Simulation summary

CaMg$_{2}$O$_{8}$P$_{2}$ (No. 160) was studied in LDA (remark: doubtful: it includes the strain energy of another functional's geometry), where its formation energy referenced to the R-3m phases of Ca$_{3}$P$_{2}$O$_{8}$ and Mg$_{3}$P$_{2}$O$_{8}$ equals 44.31 meV/atom.